Task: estimate the DFT-r2SCAN result for AlYSi2O7 (space group C2) (remark: doubtful).
Answer: hole mass (harmonic mean over directions) 2.551 m_e